aluminum nitride, S–vacancy complex (S_{N}–Va_{Al}), charge +1, spin 3/2, about Cs symmetry, nucleus: Al with 4 N at 1.87 to 1.88 Å, 1.88 Å from the atom with the most spin, mean of 2 alike
functional: HSE06
remark: the ground state is unsure
²⁷Al quadrupolar coupling constant: -2.86 MHz
nuclear quadrupole coupling asymmetry η: 0.88
N↑ − N↓ in the atom's Voronoi cell: 0.002 electrons
spin-up minus spin-down s occupation in the atom's PAW sphere: -0.003 electrons
Np↑ − Np↓ in the atom's PAW sphere: -0.004 electrons
Nd↑ − Nd↓ in the atom's PAW sphere: 0.005 electrons